DFT results

Crystal; System; Functional; Result
SiH3(NEt2) adsorbed on bare Ir(111); coverage 0.98 per nm², reacted: split into SiC4H10N (on Ir) and 3 × H (on Ir), 3 Si-H bonds opened; vdW-DF2; shortest Si(adsorbate)-Ir(surface) bond length 2.34 Å
SiCl₂CH₃(ads) on IrSi(011) (b < a < c setting) with outermost Si layer; -; rev-vdW-DF2; "shortest adsorbate-to-substrate Si–Ir bond distance 2.28 Å; shortest adsorbate-to-substrate Cl–Si bond distance 2.47 Å; d(C–H) in the adsorbate 1.10 Å; d(C–Si) in the adsorbate 1.86 Å; longest Si-Cl bond length in the adsorbate 2.25 Å"